DFT results

Formula, Symmetry, measured, Method, Result
RbCdBrCl2, #123, -, r²SCAN+rVV10, distance to the next valence band 0.11 eV
RaYAgS3, C2/m, -, r²SCAN+rVV10, mean Bader charge (Ag) 0.37 e; mean Bader charge (Ra) 1.50 e; mean Bader charge (Y) 2.04 e; mean Bader charge (S) -1.31 e
Rb2BaCeS4, Imma, -, r²SCAN+rVV10 shifted to the HSE06 gap, calculated onset above band gap 0.20 eV; onset of direct absorption at 10 per μm 2.54 eV; direct absorption at 589 nm 0.16 per μm; efficiency of an ideal solar cell 0.5 μm thick by direct absorption 17.4 %
Na3Sc3TeS8, #166, -, DFT-r2SCAN, distance to the next valence band 0.86 eV
Ti3Ni2IrGa3, #189, -, DFT-r2SCAN, site moments (Ti) 0.27 μB; site moments (Ni) 0.23 μB; site moments (Ir) 0.03 μB
SrSbO2Te, #63, -, DFT-r2SCAN, shear modulus 17.0 GPa; Young's modulus 45.2 GPa; Poisson ratio 0.33; density 5.37 g/cm³; hydrostatic bulk modulus 42.0 GPa; universal anisotropy index 5.3
Mn2CoB2, #65, -, DFT-r2SCAN, absorption of a small sphere in water (400 to 700 nm) 15 μm²/μm³; absorption of a small sphere in water (700 to 1350 nm) 5.5 μm²/μm³
Y2Rh3Sn5, #36, -, DFT-r2SCAN, plasma frequency 3.19 eV; rms Fermi velocity 4.49 ×10⁵ m/s; resistivity times mean free path 23.1 ×10⁻¹⁶ Ω m²; lowest plasma frequency 1.42 eV; highest plasma frequency 4.82 eV; resistivity times mean free path along best axis 10.7 ×10⁻¹⁶ Ω m²
AsSe, #51, AsSe (amorphous): optical gap = 2.0 eV (approximate), DFT-HSE06, calculated band gap 0.00 eV
SrY3Fe, #221, -, DFT-r2SCAN, field gradient Vzz (Sr) 0.00 ×10²¹ V/m²; field gradient Vzz (Y) -9.22 ×10²¹ V/m²; field gradient's asymmetry (Y) 0.00; field gradient Vzz (Fe) 0.00 ×10²¹ V/m²
RbCmO2, R-3m, -, DFT-r2SCAN, electron density of states mass 0.53 m_e; effective density of conduction states at 300 K 9.7e+18 per cm³; distance to the next conduction band of its spin 0.59 eV; hole mass 4.5 m_e; hole density of states mass 8.9 m_e; effective density of valence states at 300 K 6.7e+20 per cm³
NaNdTe2, #166, -, r²SCAN+rVV10, nearest neighbours (Nd–Te) 3.17 Å; nearest neighbours (Na–Te) 3.23 Å